DFT results

Task: estimate the r2SCAN-D4//ωB97X-D3(BJ) result for the gas-phase dissociation MoCl5(NHMe2) → MoCl4(NHMe2) + Cl (remark: not checked against measurements).
Answer: bond dissociation energy at 0 K 2.05 eV

Task: estimate the DFT-r2SCAN result for a titanium interstitial (Tiᵢ) in monoclinic ZrO₂ (space group P2₁/c) (in the lowest form on its migration path) (remark: a rival form or path lies close; not checked against measurements).
Answer: lowest principal value of the elastic dipole (positive if it expands the crystal) (charge +4, Fermi level at the valence band top) 3.1 eV, middle principal value of the elastic dipole (positive if it expands the crystal) (charge +4, Fermi level at the valence band top) 16.2 eV and highest principal value of the elastic dipole (positive if it expands the crystal) (charge +4, Fermi level at the valence band top) 27.5 eV

Q: What does rev-vdW-DF2 give for atomic fluorine adsorbed as a layer on Si-terminated Mo₅Si₃(110) (1.01 nm² cell) (remark: not checked against measurements)?
A: The mean formation energy per adsorbate (1.0 per nm², against F2(g)) is -3.87 eV, the mean formation energy per adsorbate (4.0 per nm², against F2(g)) is -3.81 eV, the mean formation energy per adsorbate (6.0 per nm², against F2(g)) is -3.78 eV, the mean formation energy per adsorbate (8.0 per nm², against F2(g)) is -3.73 eV, the mean formation energy per adsorbate (9.9 per nm², against F2(g)) is -3.70 eV and the mean formation energy per adsorbate (11.9 per nm², against F2(g)) is -3.66 eV.

Task: estimate the DD-RSH-CAM result for a phosphorus-for-tin substitution (P(Sn)) in rutile SnO₂ (space group P4₂/mnm) (remark: a further charge may be stable; this method missed its lab check).
Answer: highest stable charge 1 e and lowest stable charge 0.00 e

Task: estimate the HSE06 on r2SCAN geometries result for a Ga atom (bonded to 4 O; 2.75 Å from the defect) at interstitial H (charge -1; as a hydroxyl; nearest metals In at 2.6 Å, Zn at 2.6 Å, Ga at 2.7 Å, Ga at 2.8 Å and In at 3.0 Å) in glassy InGaZnO₄ (remark: such values missed their lab check; a learned potential made the glass; metals trap two of the electrons, and in HSE06 such forms are almost never as stable as charge +1; includes a lasting rearrangement of the glass).
Answer: quadrupole coupling C_Q of ⁷¹Ga 13.2 MHz

Q: What does HSE06-D3(BJ)//r2SCAN+rVV10 give for the etch step (*NH)2(*O)SiF + H2O(g) → (*NH)(*O)SiF(OH) + *NH2 (H2O breaking the Si-N back bond; NH in place of two of the site's O neighbours) on α-cristobalite SiO₂(101) with 4.9 ≡Si-OH per nm² (one OH per surface Si bearing it) (1.63 nm² cell) (remark: not checked against measurements)?
A: The adsorption energy before reaction (negative if bound) is -0.64 eV and the reaction energy (from the separated reactants to the product) is -0.01 eV.

Task: estimate the DFT-PBEsol result for the band of the Mo-O stretch of O bonded to Mo (one mode per cell) at the reacting site after the step MoO2Cl2 → MoO2Cl* + Cl* on bare AlN(10-10) (0.9 nm² cell) (remark: not checked against measurements; the product may have lower forms; rough, from few k-points).
Answer: infrared intensity (per cell, summed over both in-plane directions) 160 km/mol

Task: estimate the HSE06 (partly with r2SCAN force constants) + T-matrix and Boltzmann transport result for a sulfur-for-carbon substitution (S(C)) in 4H-SiC (4H polytype, hexagonal (h) C site, charge +2, no free-carrier scattering, 1e20 defects/cm³) (remark: the same calculation in r2SCAN missed its lab check on dopants that give free carriers; the defect's scattering is probably a little low).
Answer: mean phonon-defect scattering rate from the force-constant change alone (2 THz) 0.034 ns⁻¹, mean phonon-defect scattering rate from the force-constant change alone (3 THz) 0.19 ns⁻¹, mean phonon-defect scattering rate from the force-constant change alone (4 THz) 0.68 ns⁻¹, mean phonon-defect scattering rate from the force-constant change alone (6 THz) 5.7 ns⁻¹, mean phonon-defect scattering rate from the force-constant change alone (8 THz) 67 ns⁻¹ and mean phonon-defect scattering rate from the force-constant change alone (12 THz) 51 ns⁻¹

Task: estimate the DFT-PBEsol result for the band of the Hf-O stretch of OH bonded to Hf (mixed with the torsion of OH bonded to Hf; one mode per cell) at the reacting site before the step O-H* + SiMe2(NMe2)2 → O-SiMe2(NMe2)* + HNMe2 on hydroxylated (-111) surface of monoclinic HfO₂ with 2.3 terminal OH/nm² and 2.3 bridging OH/nm² (1.3 nm² cell) (remark: such values missed their lab check in r2SCAN+rVV10).
Answer: harmonic wavenumber 508 cm-1

Q: What does DFT-r2SCAN give for an In atom (bonded to 4 O; 3.84 Å from the defect) at an O vacancy (charge 0; the missing O was bonded to 3 In; nearest metals In at 1.7 Å, In at 1.9 Å, In at 2.3 Å, In at 3.1 Å and Ga at 3.3 Å) in a-In–Ga–Zn–O with cation ratio In:Ga:Zn = 2:1:1 (remark: such values missed their lab check, which had only other elements; a learned potential made the glass)?
A: The quadrupole coupling C_Q of ¹¹⁵In is 161 MHz and the field-gradient asymmetry η is 0.26.

Task: estimate the r2SCAN+rVV10 result for an adsorbed Al monomer on the p(2×2) buckled-dimer phase of clean Si(100) (unreacted with the surface) (remark: this method missed its lab check).
Answer: binding energy against the free atom (positive if bound) 3.28 eV

Task: estimate the HISS result for V_O defect in the interface region of a-SiO₂ on a-InGaZnO₄, interface model 2 (6.4 Å into the amorphous InGaZnO4 from interface 2, total charge 0, reaction: the O vacancy + H2 → 2 H on its cations) (remark: one path at one site in one model; an end point may not be fully relaxed; not checked against measurements).
Answer: energy of the final state relative to the neutral site alone and H2 in the gas 0.28 eV

Q: What does rev-vdW-DF2 give for the SiCl₃CH₂CHCH₂ adsorbate on the Ni/Si-terminated NiSi(111) facet?
A: The shortest bond from adsorbate C to surface Si is 1.94 Å, the C-C bond length within the adsorbate is 1.54 Å, the C-Si bond length within the adsorbate is 1.87 Å and the longest Si-Cl bond length within the adsorbate is 2.06 Å.

Q: What does DD-PBE0 give for an interstitial N2 molecule in amorphous In-Ga-Zn oxide (In:Ga:Zn = 1:4:1) (at a site beside a void where it rests at charge 0 as an N2 molecule, with N bonded to no metal, and N bonded to no metal, Fermi level at the conduction band minimum, against N2 gas) (remark: a learned potential made the glass; not checked against measurements; without dispersion; one site in one model)?
A: The formation energy (charge 0) is 1.96 eV.

Task: estimate the PBE0-D3(BJ)//ωB97X-D3(BJ) result for gaseous WClBr (name: bromochlorotungsten) (remark: the singlet is spin-contaminated, so the true gap may differ much; a ground state's spin is unsure).
Answer: electronic energy of the singlet relative to the quintet 0.77 eV

Task: estimate the DFT-PBEsol result for substitutional Ag (Pt site) at the 1/2⟨110⟩ dislocation of 60° character in Pt (space group Fm-3m) (Burgers vector 1/2⟨110⟩, line along ⟨110⟩, glide plane (111), one defect per 8.3 Å of line).
Answer: distance from Ag to its nearest atom (in the bulk) 2.77 Å and Löwdin charge of Ag (in the bulk) 0.44 e

Task: estimate the RPBE//rev-vdW-DF2 result for CH₃OH* → CH₂OH* + H* on Ir(111) already carrying 13.6 × 10¹⁴ F adatoms/cm² (1.03 nm² cell).
Answer: activation barrier from the adsorbed reactant 0.95 eV, reverse activation barrier from the separately adsorbed products 0.57 eV and energy of the transition state less that on the clean surface, both relative to the gas -0.65 eV

Q: What does r2SCAN+rVV10 give for wz-Al₀.₆₇Sc₀.₃₃N with a cation-site La concentration of 16.7% ((0001) film at 0% biaxial strain, one quasi-random Al24Sc16La8N48 cell, single domain)?
A: The clamped-ion piezoelectric constant e33 is -0.60 C/m², the internal-strain part of the piezoelectric constant e33 is 2.69 C/m² and the clamped-ion elastic constant C33 is 325 GPa.

Task: estimate the B2GP-PLYP-D3(BJ)//ωB97X-D3(BJ) result for the loss of NH₂ from Ge(NH₂)₂ to give Ge(NH₂) in the gas phase (remark: not checked against measurements).
Answer: bond dissociation energy at 0 K 3.59 eV

Q: What does PBE0-D3(BJ) on r2SCAN+rVV10 geometries give for one Xe atom in amorphous SiCN:H dielectric whose H atomic fraction is 39% (represented by Si₃₆N₂₂C₂₈H₅₄) (at one cell's bottleneck, in a ring of 12 Si, 5 C and 7 N atoms, centred 1.47 Å from the nearest atom of the undisturbed glass, closest contact Xe to H 2.54 Å) (remark: not checked against measurements; the glass is a bond-switching model)?
A: The barrier to permeation (highest point of the easiest path through the glass, relative to the free gas) is 2.86 eV and the barrier to diffusion (highest point of the easiest path through the glass, relative to the lowest site) is 3.32 eV.

Task: estimate the DFT-r2SCAN result for Si₃N₄ (space group P6₃/m) (β-Si3N4-type structure, in shear on (01-10) along [0001], other stresses relaxed) (remark: on a k-mesh that may miss the band edges).
Answer: calculated band gap (at 17.5% shear strain) 4.64 eV, calculated band gap (at 21% shear strain) 4.40 eV, calculated band gap (at 23.1% shear strain) 4.16 eV, calculated band gap (at 23.8% shear strain) 4.06 eV, calculated band gap (at 24.5% shear strain) 3.96 eV and calculated band gap (at 24.9% shear strain) 3.87 eV

Q: What does DFT-HSE06 give for the tetragonal (P42/nmc) phase of ZrO₂ doped with Pb on 3.12% of cation sites, with 1.56% of the O sites vacant for charge compensation (stress-free, one quasi-random Zr31PbO63 cell) (remark: the same calculation in r2SCAN+rVV10 missed its lab check; the tetragonal cell is distorted, and is tetragonal only on average; functionals disagree widely)?
A: The mean static permittivity (at fixed strain) is 43.6, the lowest principal static permittivity (at fixed strain) is 19.7, the middle principal static permittivity (at fixed strain) is 44.0 and the highest principal static permittivity (at fixed strain) is 67.0.

Q: What does scalar-relativistic r2SCAN give for the iron–rhenium neutral-atom pair in isolation (lowest electronic state found)?
A: The energy of the next electron configuration found above the lowest (1.6 Å apart) is 0.64 eV, the energy of the next electron configuration found above the lowest (1.8 Å apart) is 0.21 eV and the energy of the next electron configuration found above the lowest (2 Å apart) is 0.23 eV.

Q: What does ωB97M-V/SMD//B3LYP-D4 give for the aqueous cleavage of the B-O bond of [B(OH)3-OSiH3]⁻ (a cluster model of borosilicate glass) by OH⁻ (3 further explicit waters, etchant at 1 mol/L, dissociative path) (remark: this method missed its lab check; continuum solvation is poor at so high a charge)?
A: The electronic energy of the reactant complex relative to the separated reactants is -39.6 kJ/mol, the electronic energy of the first transition state relative to the separated reactants (B-O breaks) is -6.4 kJ/mol, the electronic energy of the intermediate relative to the separated reactants (with the bond broken and nothing in its place) is -37.2 kJ/mol, the electronic energy of the second transition state relative to the separated reactants (B-O forms) is -3.5 kJ/mol and the electronic energy of the product complex relative to the separated reactants is -63.4 kJ/mol.